Computed values

formula	symmetry	case	method	remark	E<sub>form</sub> [eV per atom]
ordered PuSb<sub>0.75</sub>P<sub>0.25</sub>	Pm-3m	-	PBEsol	-	-0.77
Sn<sub>5</sub>CdTe<sub>6</sub>	C2/m	-	SevenNet-l3i5 (machine-learned potential)	-	-0.29
AgBS<sub>2</sub>	C2/c	-	PBEsol+D3(BJ)	doubtful: it includes the strain energy of another functional's geometry	-0.28
In<sub>6</sub>AgZnAu<sub>4</sub>Y<sub>4</sub>Ca<sub>2</sub>	Imm2	-	HSE06	-	-0.71
SiTe	Cmc2<sub>1</sub>	nanosheet, 1L nanosheet	optPBE-vdW	-	0.09
Ga<sub>2</sub>InB<sub>2</sub>N<sub>5</sub>	P1	-	PBEsol	doubtful: it relaxed to a cell whose proportions differ from the given one's by over 8%	-0.51
WTaN<sub>2</sub>	Pc	-	optB88-vdW	doubtful: it includes the strain energy of another functional's geometry	-0.81
CdMgBaPAs	Cmc2<sub>1</sub>	-	PET-MAD-S 1.6 (machine-learned potential)	-	-0.87
Sn<sub>2</sub>In<sub>6</sub>Ag<sub>2</sub>AuCu<sub>5</sub>	Fmm2	-	PBEsol	-	-0.01
monoclinic Cu2CoRhAl7	No. 5	-	PET-OMat-S (machine-learned potential)	-	-0.38
SnNiSb	R-3m	-	LDA	doubtful: it includes the strain energy of another functional's geometry	0.02
Ni<sub>4</sub>Ir	I4/m	-	HSE06	doubtful: it includes the strain energy of another functional's geometry	-0.01